PBEsol on HSE06 geometries predicts that a Li_{Al} center in AlN (charge -1, spin 1/2, about C3v symmetry, nucleus: Al with 4 N at 1.82 to 1.92 Å, 3.77 Å from the atom with the most spin, mean of 6 alike) (remark: the isotropic part lacks core polarization) has an isotropic ²⁷Al hyperfine coupling a of -2.73 MHz and an axial ²⁷Al hyperfine coupling b (A∥ = a + 2b) of 0.25 MHz.